First-principles data

Calculations on Na_i in FeThAsN [P4/nmm, no. 129] with r2SCAN (remark: may include the filling of a band) yield a binding energy of one added Na atom of -2.92 eV and a voltage for one added Na atom of -2.92 V.
With r2SCAN, we obtain for Na_i in Nb2Ba4O9 [P63/m, no. 176] a binding energy of one added Na atom of -1.39 eV, a voltage for one added Na atom of -1.39 V, a volume that one added Na atom takes up of -2.1 Å³ and a change of the cell's net moment with one Na atom added of 1 μB.
With r2SCAN, we obtain for Na_i in Th3P4-type Zr3N4 (remark: may include the filling of a band) a binding energy of one added Na atom of -7.75 eV and a voltage for one added Na atom of -7.75 V.
With r2SCAN, we obtain for Na_i in AlGd3O6 [Cmc21, no. 36] (remark: may include the filling of a band) a binding energy of one added Na atom of -3.43 eV and a voltage for one added Na atom of -3.43 V.
With r2SCAN, we obtain for Na_i in CrN2 [P63/mmc, no. 194] a binding energy of one added Na atom of -8.01 eV, a voltage for one added Na atom of -8.01 V, a volume that one added Na atom takes up of 15.8 Å³ and a change of the cell's net moment with one Na atom added of 1 μB.
With r2SCAN, we obtain for interstitial Na in Sc2O3 [R-3c] (remark: may include the filling of a band) a binding energy of one added Na atom of -2.69 eV and a voltage for one added Na atom of -2.69 V.
Calculations on Na_i in keatite (SiO2) [P43212, no. 96] with r2SCAN (remark: may include the filling of a band, for that concentration alone) yield a binding energy of one added Na atom of -1.35 eV.
With r²SCAN+rVV10, we obtain for Na_i in Zn2HgMgSe4 [I-42m, no. 121] (remark: may include the filling of a band) a binding energy of one added Na atom of -0.40 eV and a voltage for one added Na atom of -0.40 V.
With r2SCAN, we obtain for Na_i in cubic Zn3N2 (remark: may include the filling of a band, with the framework broken) a binding energy of one added Na atom of -1.94 eV.